Simulation summary

We ran r2SCAN+U+rVV10 on NaVCl4 (C2/c) and found that its n(V 3d) per atom summed over filled states is 3.4, its band center ε_3d − E$_{VBM}$ of occupied V states is -1.94 eV, its n(Cl 3p) per atom summed over filled states is 5.5 and its band center ε_3p − E$_{VBM}$ of occupied Cl states is -2.52 eV.
When C$_2$HfS$_2$Ti$_3$ (P3m1, No. 156) is calculated with r²SCAN, the n(Hf 5d) per atom summed over filled states is 3.0, the n(Ti 3d) per atom summed over filled states is 2.8, the occupied Ti 3d band centre relative to E$_F$ is -3.15 eV, the n(C 2p) per atom summed over filled states is 3.4, the occupied C 2p band centre relative to E$_F$ is -3.72 eV and the n(S 3p) per atom summed over filled states is 4.6.